Computed values

Task: estimate the PBE+D3 result for ordered Cd0.5Zn0.5Te (P3m1, No. 156).
Answer: calculated bandgap energy 0.78 eV

Task: estimate the DFT-PBEsol result for orthorhombic FeS2 (+1.6% [001] uniaxial strain, lateral dimensions fixed).
Answer: calculated bandgap energy 0.81 eV

Q: What does DFT-r2SCAN give for AlBiO6Sr2 (Fm-3m, No. 225) (fixed Sr2FeBiO6 cell)?
A: The calculated bandgap energy is 0.18 eV.

Task: estimate the DFT-HSE06 result for CdHg2SeTe2 (P3m1) (+5.4% shear strain between [1-100] and [11-20]) (remark: doubtful: the gap is so narrow that the bands may be crossed or inverted).
Answer: calculated bandgap energy 0.14 eV